## tetragonal Zn₂SnO₄ in P4₁22, #91, selenium on the oxygen site, on the 8d site with 3 Zn + 1 Sn neighbours at a mean 2.04 Å
DD-RSH-CAM results
remark: a further charge may be stable
highest thermodynamically stable charge state: 4 e
q_min (lowest stable charge state): 0.00 e

## GaAl3P4 in P-43m, Ru on Ga's site, an ordered alloy
HSE06 hybrid DFT results
highest thermodynamically stable charge state: 1 e

## orthorhombic ordered Mg₀.₅Zn₀.₅O in Pmc2₁, #26, gallium on the magnesium site, an ordered alloy
HSE06 hybrid DFT results
remark: this method missed its lab check
highest thermodynamically stable charge state: 1 e
q_min (lowest stable charge state): 0.00 e

## tetragonal BaTiO₃ in P4mm, #99, lanthanum on the titanium site
r2SCAN with HSE06 band edges results
remark: the perfect host is probably unstable at 0 K; this method missed its lab check
highest thermodynamically stable charge state: 1 e

## cubic ordered In₀.₂₅Al₀.₇₅P in P4̄3m, #215, vanadium on the indium site, an ordered alloy
r2SCAN with HSE06 band edges results
remark: this method missed its lab check
highest thermodynamically stable charge state: 1 e
q_min (lowest stable charge state): -1 e

## Mo_W point defect in 1L Janus WSSe (2H), free-standing
dielectric-dependent range-separated hybrid r2SCAN results
remark: a charge is only barely stable
q_max (stable charge states): 0.00 e
q_min (stable charge states): -1 e

## monoclinic ordered In₀.₁₂₅Al₀.₈₇₅N in Cm, #8, strontium on the aluminum site, an ordered alloy, on the 2a site with 4 N neighbours at a mean 1.91 Å
r2SCAN with HSE06 band edges results
remark: a further charge may be stable; this method missed its lab check
highest thermodynamically stable charge state: 0.00 e
q_min (lowest stable charge state): -1 e

## cubic ordered ZnSe₀.₂₅S₀.₇₅ in P4̄3m, #215, hydrogen on the selenium site, an ordered alloy
r2SCAN with HSE06 band edges results
remark: this method missed its lab check
highest thermodynamically stable charge state: 1 e
q_min (lowest stable charge state): -1 e

## monoclinic ZrO₂ in P2₁/c, #14, cobalt on the zirconium site
DD-RSH-CAM results
remark: a further charge may be stable; this method missed its lab check
highest thermodynamically stable charge state: 2 e

## CdTe, magnesium interstitial
DD-RSH-CAM results
remark: a further charge may be stable; a lower state may be missing; this method missed its lab check
highest thermodynamically stable charge state: 2 e
q_min (lowest stable charge state): 0.00 e

## CuAu-ordered Ga₀.₅Al₀.₅As in P4̄m2, #115, palladium on the aluminum site, an ordered alloy
r2SCAN with HSE06 band edges results
remark: a further charge may be stable
highest thermodynamically stable charge state: 1 e
q_min (lowest stable charge state): -2 e

## cubic ordered Ga₀.₈₇₅Al₀.₁₂₅As in F4̄3m, #216, potassium interstitial, an ordered alloy
r2SCAN with HSE06 band edges results
remark: a lower state may be missing
highest thermodynamically stable charge state: 1 e
q_min (lowest stable charge state): 0.00 e

## 2H-MoSe₂, palladium on the molybdenum site
r2SCAN+rVV10 with HSE06 band edges results
highest thermodynamically stable charge state: 1 e

## ordered Hf₀.₅Zr₀.₅O₂ in P2₁, #4, cerium on the zirconium site, an ordered alloy
DD-RSH-CAM results
remark: a further charge may be stable; not checked against measurements
highest thermodynamically stable charge state: 0.00 e

## orthorhombic Si₂CN₄ in Aea2, #41, vanadium on the silicon site
HSE06 hybrid DFT results
remark: this method missed its lab check
highest thermodynamically stable charge state: 1 e

## rhombohedral Bi₂Te₃ in R3̄m, #166, titanium on the bismuth site
r2SCAN+rVV10 with HSE06 band edges results
remark: this method missed its lab check
highest thermodynamically stable charge state: 1 e
q_min (lowest stable charge state): 0.00 e

## triclinic ordered GeSe₀.₂₅S₀.₇₅ in P1̄, #2, carbon interstitial, an ordered alloy
HSE06 hybrid DFT results
remark: a lower state may be missing; a further charge may be stable; this method missed its lab check
highest thermodynamically stable charge state: 2 e
q_min (lowest stable charge state): -2 e

## ZrSiO4 in I41/amd, B on Zr's site
r2SCAN with HSE06 band edges results
remark: a further charge may be stable; this method missed its lab check
highest thermodynamically stable charge state: 3 e
q_min (lowest stable charge state): -1 e

## alpha-BeO, cadmium on the beryllium site
DD-RSH-CAM results
highest thermodynamically stable charge state: 2 e
q_min (lowest stable charge state): -2 e

## cubic ordered In₀.₂₅Al₀.₇₅As in P4̄3m, #215, calcium on the indium site, an ordered alloy
HSE06 hybrid DFT results
remark: a further charge may be stable; not checked against measurements
highest thermodynamically stable charge state: 0.00 e
q_min (lowest stable charge state): -1 e

## luzonite Ga₀.₇₅Al₀.₂₅As in P4̄3m, #215, sodium on the gallium site, an ordered alloy
r2SCAN with HSE06 band edges results
highest thermodynamically stable charge state: 0.00 e
q_min (lowest stable charge state): -2 e

## cubic Sc₂O₃, phosphorus on the oxygen site
HSE06 hybrid DFT results
remark: not checked against measurements
highest thermodynamically stable charge state: 7 e

## Mg3CdTe4 in P-43m, interstitial P, an ordered alloy
r2SCAN+rVV10 with HSE06 band edges results
remark: a lower state may be missing; the guest may have taken a host atom's site; a charge may not be stable
highest thermodynamically stable charge state: 3 e

## ceria (CeO2) in Fm-3m, Ag on Ce's site
r2SCAN with HSE06 band edges results
remark: a further charge may be stable
highest thermodynamically stable charge state: 4 e
q_min (lowest stable charge state): -3 e